First-principles data

Within r²SCAN ΔSCF on r²SCAN+rVV10 geometries, a surface W atom (bonded to 10 W, and to Cl of the adsorbate; level with the adsorbate-free surface's top heavy atom; one of 6 alike) beside reacted PCl3 (split into P (on W) and 3 × Cl (on W)) on bare W(110) (coverage 0.88 per nm²) (remark: its lab check passed, but had no case like this; other products may be lower) is found to have a W 4f7/2 binding energy (referenced to the Fermi level, calibrated to one measured line) of 31.26 eV, a W 4f7/2 core-level shift with respect to the substrate line of -0.13 eV, a W 4f7/2 BE shift from the substrate line (initial-state part only) of 0.01 eV and a final-state (screening) contribution to the W 4f7/2 binding energy shift from the substrate line of -0.14 eV.